r²SCAN+rVV10 gives a (110)-oriented surface of chalcopyrite SnCdSb2 a CBM depth below vacuum (semi-local functional) of 4.49 eV and a semilocal ionization energy of 4.61 eV. r²SCAN+rVV10 predicts that a (01-12)-oriented surface of HgCaO2 (R-3m, rhombohedral) has a CBM depth below vacuum (semi-local functional) of 2.74 eV and a semilocal ionization energy of 5.64 eV. r²SCAN+rVV10 predicts that a (110)-oriented surface of ZnAg2SiSeS3 (Cm, monoclinic) (remark: from the mean of two faces 0.6 eV apart; about 0.7 eV more on a face of like energy) has a CBM depth below vacuum (semi-local functional) of 4.31 eV and a semilocal ionization energy of 5.68 eV. r²SCAN+rVV10 predicts that a (110)-oriented surface of Ga2Ag2Te3S (C2, monoclinic) has a CBM depth below vacuum (semi-local functional) of 4.31 eV and a semilocal ionization energy of 5.25 eV. r²SCAN+rVV10 predicts that a (101)-oriented surface of BaS3 (P-421m, tetragonal) (remark: about 1.3 eV more on a face of like energy) has a CBM depth below vacuum (semi-local functional) of 2.91 eV and a semilocal ionization energy of 4.67 eV. r²SCAN+rVV10 gives a (001)-oriented surface of Zn2K3F7 (I4/mmm, tetragonal) a CBM depth below vacuum (semi-local functional) of 0.72 eV and a semilocal ionization energy of 5.60 eV. r²SCAN+rVV10 predicts that a (100)-oriented surface of BiK3O3 (I-43m, cubic) has a CBM depth below vacuum (semi-local functional) of 0.52 eV and a semilocal ionization energy of 3.79 eV. r²SCAN+rVV10 predicts that a (100)-oriented surface of NbRhO4 (I41md, tetragonal) has a CBM depth below vacuum (semi-local functional) of 5.06 eV and a semilocal ionization energy of 6.27 eV.